{"compound": "Y2CuSi3", "space_group": "Fmmm", "method": "DFT-r2SCAN", "worst-axis ρ0λ [×10⁻¹⁶ Ω m²]": 29.8}